formula; space group; case; method; remark; substitution energy [eV]
ZrSnTe₄; P-3m1; Al atom occupying a Sn lattice site, substitution level 1/4; r2SCAN; doubtful: it includes the strain energy of another functional's geometry; -0.5
half-Heusler ScAuSn; F-43m; Sb atom occupying a Sn lattice site, substitution level 1/8; PBEsol; -; 0.4
Ba₂Bi₂O₂Se₃; C2/m; S atom occupying a Se lattice site (6-fold site), substitution level 1/9; PBE; doubtful: it includes the strain energy of another functional's geometry; 0.0
rutile IrO₂; -; W atom occupying an Ir lattice site, substitution level 1/8; TPSS; doubtful: it includes the strain energy of another functional's geometry; -3.5
ThSiS; I4/mmm; P atom occupying a S lattice site, substitution level 1/10; r2SCAN; -; 1.7
ordered Mg₀.₅Zn₀.₅Se; P3m1; As atom occupying a Se lattice site (next to 1 Mg and 3 Zn), substitution level 1/18; SevenNet-l3i5 (machine-learned potential); -; 1.6
ordered Ge₁.₅Si₁.₅N₄; Pm; Sn atom occupying a Si lattice site (site 2 of 3), substitution level 1/6; r2SCAN; doubtful: it includes the strain energy of another functional's geometry; 4.1
Ti₂CN; R-3m; Pb atom occupying a Ti lattice site, substitution level 1/14; PBE; -; 9.1
HfZrCN; R3m; S atom occupying a C lattice site, substitution level 1/7; PET-OMAD-S (machine-learned potential); -; 0.1
Ag₃Cu₃N₂; P-4m2; Cd atom occupying an Ag lattice site (site 2 of 2), substitution level 1/12; LDA; doubtful: it includes the strain energy of another functional's geometry; 0.7
ordered CdS₀.₅Se₀.₅; P3m1; Au atom occupying a Cd lattice site (next to 3 S and 1 Se), substitution level 1/18; BLYP+D3; doubtful: it includes the strain energy of another functional's geometry; 2.6
ordered AlTe₀.₂₅Se₀.₂₅S₀.₅; P3m1; Zn atom occupying an Al lattice site (site 3 of 4), substitution level 1/16; LDA; doubtful: it includes the strain energy of another functional's geometry; 0.6
GeSi₅; Cm; As atom occupying a Si lattice site (site 1 of 10), substitution level 1/30; r2SCAN; doubtful; 0.4
ordered Si₀.₁₂₅Ge₀.₈₇₅; P3m1; Sb atom occupying a Ge lattice site (site 5 of 7), substitution level 1/28; PBEsol; doubtful; 0.6
chalcopyrite AgGaS₂; -; Ge atom occupying a Ga lattice site, substitution level 1/8; PET-OMat-S (machine-learned potential); -; 1.6
Bi3SbTe6; -; I substituting for Te (site 3 of 6) in a sheet, 1 in 12; MACE-MPA-0 (machine-learned potential); -; -0.4